Calculated properties

Be1 Ge2 P2 in P$\bar{4}$m2 | r²SCAN+rVV10 | mass density 3.91 g/cc | energy of cohesion 4.06 eV/atom
BiReO4 in Cmcm | DFT (r2SCAN) | mass density 9.57 g/cc | E$_{hull}$ (compound itself excluded from the hull) 3 meV/atom | energy of cohesion 5.11 eV/atom | DOS(E$_{F}$) 0.17 per eV per atom
Ti3Cu3Sb4 in P4/mmm | r²SCAN+rVV10 | net spin moment 0.00 μB/atom
Ba1 Ga3 O5 Sb1 in Pm | DFT (r2SCAN) | V/N 16.9 Å^3/atom